{"compound": "low-density non-crystalline InGaZnO4 (mass density 5.24 g/cm³)", "system": "H atom (neighbours Zn at 1.54 Å (which has 3 O), In at 2.31 Å (6 O); nearest O at 2.47 and 2.55 Å) at an O vacancy holding one H (charge 0; as H on metal; the missing O was bonded to 2 In and 1 Zn; nearest metals In at 1.8 Å, In at 1.9 Å, Zn at 2.2 Å, Zn at 2.5 Å and In at 3.5 Å)", "method": "LAK on r2SCAN geometries", "remark": "not checked against measurements; a learned potential made the glass; this form is never the stable one in HSE06", "Fermi contact term of the ¹H hyperfine interaction [MHz]": 8, "smallest-magnitude eigenvalue of the ¹H hyperfine matrix [MHz]": 7.1, "intermediate-magnitude principal value of the ¹H hyperfine tensor [MHz]": 7.5, "largest-magnitude principal value of the ¹H hyperfine tensor [MHz]": 9.3}